Calculated properties

## gaseous GaH(OH), name: hydrido(hydroxo)gallium
ωB97M-V//ωB97X-D3(BJ) results
Ga 4p AO contribution to the excess-electron MO (optimized anion): 43 %
Ga 4s AO contribution to the excess-electron MO (optimized anion): 29 %
H 1s AO contribution to the excess-electron MO (optimized anion): 21 %
root-mean-square (RMS) radius of the orbital occupied by the extra electron in the geometry-optimized anion: 2.0 angstrom

## amorphous Ga-Zn oxide (Ga:Zn = 1:5), O atom (bonded to 1 Ga and 3 Zn; 2.44 Å from the defect) at an O vacancy holding one H (charge -1; as H on metal; the missing O was bonded to 2 Ga and 1 Zn; nearest metals Ga at 1.7 Å, Zn at 1.8 Å, Ga at 2.5 Å, Zn at 3.1 Å and Zn at 3.3 Å)
r2SCAN results
remark: not checked against measurements; a learned potential made the glass; metals trap two of the electrons, and in HSE06 such forms are almost never as stable as charge +1; without the cell's charged background, about 0.2 eV higher per unit of positive charge; with the core hole its sign may differ
O 1s XPS binding energy shift (initial-state approximation) referenced to the mean of all O sites in the defect-free film: -0.36 eV
initial-state chemical shift of the O 1s XPS binding energy from the same atom's defect-free value: -0.60 eV

## hole-induced peroxide defect (self-trapped holes, net charge +2) in amorphous In-Ga-Zn oxide of atomic ratio In:Ga:Zn = 3:1:2, on atoms within a few Å of an O site at the top of the valence band, originally bonded to Ga at 1.97 Å, Zn at 1.97 Å, Zn at 2.01 Å, Zn at 2.03 Å, Fermi level at the conduction band minimum, against the perfect film
DD-PBE0 results
remark: a learned potential made the glass; not checked against measurements, and a related check on crystals missed; one site in one model
E^f (q = +2): 3.39 eV

## CH3CCC(CH3)O on the mixed aluminum/rhodium-terminated RhAl (110) surface
rev-vdW-DF2 results
remark: this method missed its lab check
adsorption energy, with more negative values meaning stronger binding: -2.81 eV
E_form (ref. CH4(g), H2O(g), H2(g)): 4.66 eV

## amorphous MoO3, OH coverage 4.1 nm⁻² (native MoOx model), inhibitor layer of 3-hexyne (bound by hexyne + H* → C6H11*), A = 1.46 nm² per cell
rev-vdW-DF2//r²SCAN+rVV10 results
remark: r2SCAN+rVV10 missed its lab check on layers' densities and losses; one patch of a glass that a learned potential made
areal density at saturation (limit: no sites left, or further molecules bound more than 0.6 eV less strongly than the first): 2.7 molecules per nm²

## breaking of the Si-O bond in a cluster model of SiO2, Si(OSiH3)F2-OSiH3, on reaction with HCl in the aqueous phase, 3 additional explicit water molecules, 1 M preassociated etchant, associative pathway
ωB97M-V/C-PCM//B3LYP-D4 results
remark: this method missed its lab check; the change with temperature is unreliable
log10 of the pseudo-first-order Eyring rate constant per bond in s⁻¹ at 80 °C and 1 mol/L preassociated etchant: -3.1

## bare Mo(110), C atom (bonded to 3 H and C; one of 3 alike) of intact adsorbed (2,4-dimethylpentadienyl)(ethylcyclopentadienyl)ruthenium, coverage 0.89 per nm²
RPBE ΔSCF on r²SCAN+rVV10 geometries results
remark: its lab check passed, but had no case like this; partly dissociated, with a bond stretched by over 18%; the hole is probably overscreened in this small cell; a charge-transfer final state, so the main line may lie higher
C 1s binding energy (referenced to the Fermi level, calibrated to one measured line): 285.83 eV

## tungsten–bismuth neutral-atom pair in isolation, lowest-lying state found, taken as positive with the positive pole at Bi
scalar-relativistic r²SCAN results
electric dipole moment at an internuclear distance of 1.6 Å: 0.11 D
electric dipole moment at an internuclear distance of 1.8 Å: -1.24 D
electric dipole moment at an internuclear distance of 2 Å: -2.08 D
electric dipole moment at an internuclear distance of 2.2 Å: -2.46 D
electric dipole moment at an internuclear distance of 2.4 Å: -2.58 D

## substitutional Zn atom in the topmost atomic layer of the stepped Ru(10-15) surface
r²SCAN+rVV10 on rescaled rev-vdW-DF2 geometries results
remark: the same calculation in rev-vdW-DF2 missed its lab check on pure metals
substitution energy E_sub (Zn on the Ru site, elemental solid reference states): -1.22 eV
seg. energy (ref. like site at depth 3.9 Å, negative favors this site): -1.56 eV

## H-covered AlN(000-1), reaction SiH4(g) + H* → SiH3* + H2(g) (exchange with a surface group; the molecule's H atom bonds to the surface group's H atom, and the rest of the molecule stays on the surface) at a surface N atom, H on three top atoms in four, 1.00 nm² cell
HSE06-D3(BJ)//r²SCAN+rVV10 results
remark: not checked against measurements
reactant adsorption energy (negative if bound): -0.51 eV
reaction energy ΔE, separated reactants → separated products: -0.39 eV
energy of reaction from isolated reactants to adsorbed products, before any product desorbs: -0.52 eV
ΔE_des of the gaseous product: 0.13 eV

## gas-phase reaction TeHEt → TeH + Et
ωB97M-V//PBE0-D3(BJ) results
remark: spin-orbit coupling is treated only roughly
enthalpy of bond dissociation at 298 K: 207.4 kJ/mol
Gibbs energy change on reaction at 298 K and 1 bar: 162 kJ/mol
Gibbs energy change on reaction at 500 K and 1 bar: 131 kJ/mol
Gibbs energy change on reaction at 700 K and 1 bar: 100 kJ/mol

## bare Cu(111) surface, O atom (in C3H9GeO3; bonded to C and Ge, and to Cu of the surface; one of 2 alike) of reacted Ge(OMe)4 (split into C3H9GeO3 (on Cu) and CH3O (on Cu)), surface coverage 1.14 nm⁻²
RPBE ΔSCF on r²SCAN+rVV10 geometries results
remark: not checked against measurements; other products may be lower
core-level O 1s binding-energy shift (relative to O bonded to C and Ge in gaseous Ge(OMe)4, after adding the adsorbate-free surface's work function): -1.74 eV

## gas-phase metathesis HfCl4 + Al(N(CH3)2)3 → Hf(N(CH3)2)Cl3 + Al(N(CH3)2)2Cl
ωB97X-D3(BJ) results
r(Hf–N) for the bond formed in the first product: 1.98 angstrom
Mayer bond index for the Hf-N bond formed in the first product: 1.20
net atomic charge of Hf in the first product by Hirshfeld partitioning: 0.66 e
new Al–Cl bond length in the second product: 2.10 angstrom
Al–Cl Mayer bond order in the second product (new bond): 1.13
partial atomic charge of aluminum in the second product (Hirshfeld method): 0.57 e

## amorphous SiO2 with 4.1 OH per nm², band of the Si-O stretch of OH bonded to Si (mixed with the motion of the slab's own bonds; the lower in wavenumber of 2 such; one mode per cell) at the reacting site after the step O-H* + Hf(NEtMe)4 → O-Hf(NEtMe)3* + HNEtMe, 1.5 nm² cell
rev-vdW-DF2 results
remark: not checked against measurements; one small patch, and a learned potential made the glass; the product may have lower forms
IR intensity per cell with the field normal to the surface: 4.7 km/mol

## Si(001)-2×1 with all other surface sites capped by H, band of the antisymmetric deformation of SiH3 bonded to Ge (mixed with the antisymmetric deformation of SiH3 bonded to Si; 2 modes per cell) at the reacting site after the step Si2H6(g) → SiH3* + SiH3* (at neighbouring atoms of two dimers in one row (bare Si and bare Ge)), in-plane cell area of 2.4 nm²
PBEsol results
remark: not checked against measurements; the product may have lower forms; rough, from few k-points
I_IR per cell (in-plane, x + y): 150 km/mol

## hexagonal TaN (tantalum mononitride) (P-6m2), Ru_i migration
r2SCAN results
remark: not checked against measurements
E_m in the (001) plane: 2.10 eV
upper-bound activation energy for migration in three dimensions: 3.48 eV
solution energy at the highest saddle point, relative to bulk Ru: 13.66 eV

## fourth transition state in the aqueous cleavage of the Si-N bond of Si(NHSiH3)3-NH2 (a cluster model of silicon nitride) by NH2O⁻, 3 further explicit waters, etchant at 1 mol/L, associative path; at this point: Si-N breaks
B3LYP-D4/C-PCM results
interatomic distance r(Si-N) for the bond to the departing group: 2.745 angstrom
magnitude of the imaginary frequency ν‡: 88 1/cm

## Mo(NH2)Cl5(ad) → Mo(HCl)(NH)Cl4(ad) step on the Mo/N termination of β-Mo2N(001)
RPBE//rev-vdW-DF2 results
remark: only an estimate, as no saddle converged; further bonds break past the saddle
E_TS − E_IS, with the adsorbed reactant as initial state: 1.83 eV

## helium–beryllium neutral-atom pair in isolation, lowest electronic state found, relative to the separated-atom limit
scalar-relativistic Hartree-Fock results
remark: not checked against measurements
interaction energy at a separation of 0.25 Å: 183.0 eV
interaction energy at a separation of 0.3 Å: 133.1 eV
interaction energy at a separation of 0.35 Å: 98.81 eV
interaction energy at a separation of 0.4 Å: 74.21 eV
interaction energy at a separation of 0.45 Å: 56.03 eV
interaction energy at a separation of 0.5 Å: 42.54 eV

## interstitial K in amorphous CaMgSi2O6, charge state +1, averaged over the lowest-energy site in each cell
r2SCAN results
remark: a learned potential made the glass
net atomic charge of K from Bader analysis: 0.84 e
N↑ − N↓: 0 μ_B

## the reaction Si3H8* → SiH3SiH2SiH2* + H* on Mo/Si-terminated tetragonal MoSi2(110)
RPBE//rev-vdW-DF2 results
remark: it probably has a faster way to split
E_TS relative to the gas-phase reactant: -0.92 eV

## gaseous Si(iBu)F3, name: trifluoro(isobutyl)silane
ωB97X-D3(BJ) results
central atom–ligand distance d(Si–C): 1.837 angstrom
central atom–ligand distance d(Si–F): 1.586 angstrom
minimum bond angle θ(C–Si–F): 111 degrees
widest C–Si–F angle: 113 degrees
F–Si–F valence angle: 107 degrees

## amorphous Al2O3 with 7.2 F per nm², reaction Al* + 3 F* + 2 NH3(g) → Al vacancy + AlF3(NH3)2(g) at a top Al atom (originally bonded to 2 O and 2 F), 1.11 nm² cell
HSE06-D3(BJ)//r²SCAN+rVV10 results
remark: not checked against measurements; one patch of a glass that a learned potential made; the surface is metastable, as it has a lower form
total reaction energy per atom removed: 0.50 eV

## hydrogen–cesium neutral-atom pair in isolation, lowest electronic state found, relative to the separated-atom limit
scalar-relativistic MP2 results
remark: not checked against measurements
interaction energy at a separation of 0.25 Å: 736.8 eV
interaction energy at a separation of 0.35 Å: 349.0 eV
interaction energy at a separation of 0.4 Å: 254.0 eV
interaction energy at a separation of 0.45 Å: 190.6 eV
interaction energy at a separation of 0.5 Å: 146.8 eV
interaction energy at a separation of 0.6 Å: 91.14 eV